formula; case; functional; remark; ⁷¹Ga NMR quadrupolar coupling parameter C_Q [MHz]
amorphous Ga-Zn-O with Ga:Zn = 2:1; "Ga atom (bonded to 4 O; 3.47 Å from the defect) at an O vacancy holding one H (charge +1; as H on metal; the missing O was bonded to 3 Ga; nearest metals Ga at 1.6 Å, Ga at 2.2 Å, Ga at 2.7 Å, Zn at 3.2 Å and Ga at 3.5 Å)"; LAK on r²SCAN geometries; "such values missed their lab check; a learned potential made the glass"; 29.7